Relaxed structures from a DFT study of Be on C's site next to Ge on C's site in C (Fd-3m)

They can include metastable forms, forms that only their symmetry keeps from distorting, and reference structures, such as a clean host or a free molecule. Many lattices were held, and may come from another functional. Learned potentials proposed many of the starting structures, and made any amorphous part.

A supercell with the defect (1 Be, 214 C and 1 Ge atoms, charge -1, net moment 1 μB), relaxed in HSE06:
216
Lattice="0 0 10.6793 0 -10.6793 0 10.6793 0 0" pbc="T T T"
C 4.084 -6.754 0.336
C 0.442 -10.238 0.446
C 4.007 -10.234 0.443
C 7.569 -10.238 0.444
C 2.223 -8.459 0.443
C 5.806 -8.476 0.441
C 9.327 -8.473 0.443
C 0.401 -6.723 0.43
C 7.564 -6.677 0.443
C 5.789 -4.893 0.443
C 9.341 -4.897 0.447
C 4.054 -3.07 0.429
C 7.569 -3.111 0.446
C 2.227 -1.331 0.447
C 5.803 -1.318 0.442
C 9.336 -1.326 0.449
Ge 2.31 -4.979 0.529
C 0.421 -3.091 0.468
C 6.684 -9.354 1.331
C 10.219 -9.359 1.338
C 3.113 -9.346 1.333
C 1.302 -7.595 1.347
C 4.918 -7.587 1.307
C 8.449 -7.569 1.334
C 6.676 -5.783 1.333
C 10.223 -5.787 1.337
C 4.926 -3.972 1.347
C 8.453 -4.003 1.337
C 3.117 -2.214 1.336
C 6.689 -2.21 1.337
C 10.214 -2.204 1.338
C 1.333 -0.443 1.337
C 4.899 -0.44 1.334
C 8.452 -0.442 1.336
C 1.224 -3.894 1.471
Be 3.396 -6.066 1.617
C 2.223 -10.234 2.227
C 5.786 -10.232 2.225
C 9.337 -10.238 2.227
C 0.421 -8.477 2.223
C 4.001 -8.458 2.221
C 7.563 -8.456 2.225
C 5.789 -6.671 2.221
C 9.338 -6.677 2.227
C 7.564 -4.893 2.227
C 5.808 -3.091 2.223
C 9.334 -3.11 2.233
C 0.44 -1.325 2.233
C 4.007 -1.328 2.227
C 7.569 -1.327 2.227
C 2.116 -6.754 2.304
C 0.401 -4.88 2.273
C 4.084 -4.785 2.304
C 2.21 -3.071 2.273
C 1.328 -9.352 3.12
C 4.893 -9.342 3.112
C 8.451 -9.345 3.116
C 3.087 -7.588 3.138
C 6.672 -7.563 3.112
C 10.225 -7.569 3.119
C 1.303 -5.797 3.145
C 4.918 -5.757 3.137
C 8.449 -5.784 3.119
C 3.127 -3.972 3.145
C 6.682 -3.998 3.119
C 10.203 -4.004 3.146
C 1.334 -2.194 3.146
C 4.899 -2.215 3.119
C 8.452 -2.219 3.12
C 3.115 -0.44 3.119
C 6.675 -0.441 3.116
C 10.229 -0.442 3.12
C 0.441 -10.236 4.01
C 4.005 -10.232 4.006
C 7.563 -10.232 4.005
C 2.221 -8.476 4.026
C 5.782 -8.451 4.001
C 9.338 -8.456 4.006
C 0.422 -6.673 4.027
C 4.001 -6.671 4.008
C 7.563 -6.675 4.006
C 2.223 -4.893 4.009
C 5.806 -4.891 4.026
C 9.327 -4.893 4.023
C 0.439 -3.109 4.019
C 4.003 -3.091 4.027
C 7.566 -3.11 4.01
C 2.223 -1.318 4.023
C 5.787 -1.329 4.006
C 9.343 -1.334 4.009
C 3.112 -9.354 4.904
C 6.673 -9.343 4.892
C 10.231 -9.346 4.895
C 1.328 -7.57 4.902
C 4.893 -7.563 4.892
C 8.451 -7.566 4.894
C 3.113 -5.783 4.896
C 6.684 -5.781 4.904
C 10.219 -5.787 4.909
C 1.334 -4.004 4.9
C 4.9 -3.998 4.902
C 8.449 -4.003 4.904
C 3.118 -2.21 4.909
C 6.676 -2.221 4.895
C 10.232 -2.222 4.903
C 1.333 -0.44 4.904
C 4.896 -0.441 4.894
C 8.453 -0.444 4.896
C 2.224 -10.238 5.788
C 5.786 -10.232 5.782
C 9.343 -10.236 5.786
C 0.441 -8.46 5.786
C 4.005 -8.456 5.782
C 7.563 -8.455 5.782
C 2.223 -6.677 5.784
C 5.786 -6.675 5.782
C 9.337 -6.677 5.788
C 0.442 -4.896 5.788
C 4.007 -4.893 5.784
C 7.569 -4.894 5.788
C 2.226 -3.112 5.788
C 5.79 -3.11 5.786
C 9.344 -3.114 5.79
C 0.444 -1.335 5.79
C 4.007 -1.327 5.788
C 7.566 -1.334 5.786
C 1.334 -9.354 6.669
C 4.896 -9.345 6.67
C 8.453 -9.346 6.673
C 3.115 -7.569 6.669
C 6.675 -7.566 6.67
C 10.229 -7.57 6.671
C 1.333 -5.788 6.672
C 4.899 -5.784 6.669
C 8.452 -5.786 6.672
C 3.118 -4.003 6.672
C 6.684 -4.003 6.669
C 10.234 -4.006 6.677
C 1.336 -2.225 6.677
C 4.9 -2.219 6.671
C 8.457 -2.225 6.677
C 3.117 -0.442 6.672
C 6.676 -0.444 6.673
C 10.234 -0.447 6.677
C 2.223 -8.473 7.547
C 5.803 -4.893 7.547
C 0.444 -10.24 7.564
C 4.007 -10.238 7.556
C 7.566 -10.236 7.563
C 5.787 -8.456 7.558
C 9.343 -8.459 7.563
C 0.44 -6.684 7.554
C 4.008 -6.677 7.557
C 7.569 -6.677 7.556
C 2.228 -4.897 7.56
C 9.336 -4.899 7.556
C 0.448 -3.118 7.568
C 4.014 -3.11 7.554
C 7.57 -3.114 7.564
C 2.229 -1.326 7.556
C 5.789 -1.333 7.563
C 9.347 -1.337 7.567
C 3.118 -9.359 8.439
C 1.334 -7.596 8.423
C 4.899 -7.569 8.444
C 8.451 -7.57 8.449
C 3.117 -5.787 8.443
C 6.689 -5.787 8.439
C 10.214 -5.788 8.434
C 4.926 -4.004 8.423
C 3.119 -2.204 8.433
C 4.9 -0.442 8.449
C 10.232 -9.353 8.452
C 6.676 -9.345 8.45
C 1.342 -4.012 8.454
C 8.457 -4.006 8.454
C 6.683 -2.222 8.452
C 10.239 -2.229 8.458
C 1.336 -0.448 8.454
C 8.457 -0.447 8.454
C 2.226 -10.238 9.341
C 5.79 -10.236 9.34
C 9.344 -10.24 9.343
C 0.439 -8.469 9.338
C 4.004 -8.477 9.321
C 7.566 -8.46 9.34
C 2.21 -6.723 9.3
C 5.807 -6.673 9.321
C 9.334 -6.684 9.339
C 0.421 -4.918 9.32
C 4.054 -4.88 9.3
C 7.569 -4.895 9.341
C 2.249 -3.091 9.32
C 5.799 -3.109 9.338
C 9.349 -3.118 9.347
C 0.448 -1.339 9.347
C 4.014 -1.324 9.339
C 7.57 -1.335 9.343
C 1.224 -5.921 10.123
C 3.251 -3.894 10.123
C 1.334 -9.35 10.233
C 4.9 -9.352 10.227
C 8.449 -9.354 10.233
C 3.127 -7.595 10.202
C 6.682 -7.569 10.227
C 10.203 -7.596 10.233
C 4.925 -5.797 10.202
C 8.453 -5.788 10.232
C 6.681 -4.003 10.233
C 10.235 -4.011 10.241
C 1.342 -2.225 10.241
C 4.926 -2.194 10.233
C 8.457 -2.224 10.235
C 3.118 -0.443 10.232
C 6.684 -0.44 10.232
C 10.234 -0.448 10.235
